First-principles data

At the HISS level, the (100) surface of YIn6 in P4/nbm (9.8 Å film) (remark: doubtful: it includes the strain energy of another functional's geometry) shows a γ_surf of 0.8 J m⁻². At the PBEsol level, SrNiAl2(11-20) in No. 160 (t_film = 6.3 Å) shows a γ_surf of 1.1 J m⁻². According to PBEsol, Cu2HfSe3(110) in No. 12 (t_film = 3.7 Å) has a γ_surf of 0.5 J m⁻². At the rev-vdW-DF2 level, Hf2Ta2C3(001) in No. 12 (t_film = 5.3 Å) (remark: doubtful: it includes the strain energy of another functional's geometry) shows a γ_surf of 2.9 J m⁻². At the PBEsol level, the (110) surface of Mn2FeGe in F-43m (8.0 Å film) (remark: doubtful) shows a γ_surf of 2.6 J m⁻². At the HSE06 level, CsAgCdTe2(100) in No. 119 (t_film = 9.1 Å) shows a γ_surf of 0.2 J m⁻². According to r²SCAN, MnFe2Ni(110) in No. 99 (t_film = 5.2 Å) (remark: doubtful: it includes the strain energy of another functional's geometry) has a γ_surf of 1.3 J m⁻². According to r²SCAN, Mg5VRh6(010) in No. 65 (t_film = 6.5 Å) has a γ_surf of 1.6 J m⁻².